DFT results

Formula	Symmetry	Case	Theory	Result
Ti2ZrN3	C2/m	-1.2% (010) biaxial strain	r2SCAN	maximum first-shell bond length around nitrogen 2.246 Å; strain along the (010) plane normal 0.830 %
MoW3Ta2N6	Amm2	[010] axis strained uniaxially by +3%	PBE	maximum first-shell bond length around nitrogen 2.245 Å; avg. transverse strain εT -0.648 %
Hf2WMoN4	C2/m	+2.4% uniaxial strain along [010]	r2SCAN	maximum first-shell bond length around nitrogen 2.263 Å; avg. transverse strain εT -0.582 %
AlSc5N6	C2/m	-1.5% (001) biaxial strain	PBEsol	maximum first-shell bond length around nitrogen 2.255 Å; strain along the (001) plane normal 0.968 %